Simulation summary

Tb2Au3Tl11 (P4/mmm)
functional: r²SCAN
formation energy: -0.26 eV per atom

orthorhombic B4CN4 (Fmm2)
functional: GGA-PBE
formation energy: -1.00 eV per atom

tetragonal MnTl2GeTe4 (I-42m)
functional: r2SCAN+rVV10
formation energy: -0.34 eV per atom

tetragonal Co13La6Sb (I4/mcm)
functional: r²SCAN
formation energy: -0.18 eV per atom

tetragonal Os2CaGe2 (I4/mmm)
functional: r²SCAN
formation energy: -0.28 eV per atom

orthorhombic Mo5Si2P (Fmmm)
functional: GGA-PBE
formation energy: -0.40 eV per atom

triclinic TaSCl3 (P-1)
functional: r2SCAN+rVV10
formation energy: -1.48 eV per atom

monoclinic CON2S2 (P2_1/m)
functional: r2SCAN+D4
formation energy: 0.03 eV per atom

2H-ScCuO2 (P6_3/mmc)
functional: HSE
formation energy: -2.53 eV per atom

orthorhombic InAg2Li4 (Fmm2)
functional: GGA-PBEsol
formation energy: -0.18 eV per atom

hexagonal NiCo7 (P-6m2)
functional: GGA-PBE
formation energy: -0.01 eV per atom

monoclinic Ti4Bi2O11 (C2/m)
functional: r²SCAN
formation energy: -2.75 eV per atom

CrMnPdPt (P4mm)
functional: r²SCAN
formation energy: -0.48 eV per atom

monoclinic MnTe (Cm)
functional: r²SCAN
formation energy: -0.50 eV per atom
observed: MnTe (P63/mmc): formation enthalpy = -26.6 kcal/mol, or -0.577 eV/atom (298 K, calorimetry)

monoclinic Ag5YBa2S6 (C2/m)
functional: HSE
formation energy: -1.20 eV per atom

orthorhombic Pt4Y3Ge4 (Immm)
functional: r²SCAN
formation energy: -1.06 eV per atom